{"formula": "Ba2AgRuO6", "sg": "C2/m", "xc": "DFT-r2SCAN", "total magnetic moment per atom [Bohr magnetons per atom]": 0.00}
{"formula": "NaMg2Zr5N4", "sg": "P-3m1", "xc": "DFT-r2SCAN", "atomic volume [A^3/atom]": 16.4}
{"formula": "HgCd2F6", "sg": "P-6", "case": "(10-10) face", "xc": "r2SCAN+rVV10", "surface formation energy [J/m²]": 0.72}
{"formula": "Ba2In2O5", "sg": "I4122", "xc": "DFT-r2SCAN", "volumetric mass density [g/cm^3]": 6.46, "decomposition energy ΔEd (compound minus competing phases) [meV/atom]": 55, "atomisation energy per atom [eV per atom]": 4.83}
{"formula": "NaP", "sg": "P212121", "xc": "DFT-r2SCAN", "volumetric mass density [g/cm^3]": 2.12, "decomposition energy ΔEd (compound minus competing phases) [meV/atom]": -21, "atomisation energy per atom [eV per atom]": 2.76}
{"formula": "BaCaSi", "sg": "P4/nmm", "xc": "r2SCAN+rVV10", "atomic volume [A^3/atom]": 33.3}
{"formula": "Mg7Zn8AlOF31", "sg": "Cmm2", "xc": "r2SCAN+rVV10", "volumetric mass density [g/cm^3]": 4.17, "decomposition energy ΔEd (compound minus competing phases) [meV/atom]": 19, "atomisation energy per atom [eV per atom]": 4.47}
{"formula": "Ba2Ga", "sg": "Pnma", "case": "(102) face", "xc": "r2SCAN+rVV10", "surface formation energy [J/m²]": 0.54}
{"formula": "CsV9Sn7Sb4", "sg": "P6/mmm", "xc": "r2SCAN+rVV10", "volumetric mass density [g/cm^3]": 6.58, "atomisation energy per atom [eV per atom]": 4.07, "electronic DOS g(EF) [per eV per atom]": 0.335}
{"formula": "Sr3VO5", "sg": "P4/ncc", "xc": "a learned potential, on slabs that it relaxed and DFT didn't", "average surface energy of the equilibrium crystal shape from slabs relaxed with a machine-learned potential rather than DFT [J/m²]": 1.01, "surface area share of the dominant form in the equilibrium morphology (slabs relaxed by ML potential, not DFT) [%]": 43, "flatness of the equilibrium crystal shape from slabs relaxed with a machine-learning potential rather than DFT": 1, "equilibrium morphology elongation (slabs optimised with an ML potential, not with DFT)": 1.16, "equilibrium morphology sphericity (slabs optimised by ML potential, not by DFT)": 0.96}
{"formula": "BaAgScSe3", "sg": "Cmcm", "xc": "DFT-r2SCAN", "clamped-ion permittivity ε∞ computed with the r2SCAN functional": 7.46}
{"formula": "NaV2O4", "sg": "Pmmn", "xc": "r2SCAN+U", "remark": "the magnetic order is undecided", "total magnetic moment per atom [Bohr magnetons per atom]": 0.43}
{"formula": "Th3AsN3", "sg": "C2/m", "xc": "DFT-r2SCAN", "total magnetic moment per atom [Bohr magnetons per atom]": 0.00}
{"formula": "lyonsite-type Li2Ni2Mo3O12", "xc": "r2SCAN+U", "total magnetic moment per atom [Bohr magnetons per atom]": 0.00}
{"formula": "Hf3Zr2Hg2C2N2", "sg": "R-3m", "xc": "DFT-PBEsol", "calculated E_gap [eV]": 0.00}
{"formula": "Cs8Pb7SnO12", "sg": "Pm", "xc": "DFT-HSE06", "calculated minimum direct band gap [eV]": 3.13, "calculated energy gap including spin-orbit interaction [eV]": 3.14, "volumetric mass density [g/cm^3]": 5.76, "decomposition energy ΔEd (compound minus competing phases) [meV/atom]": 9}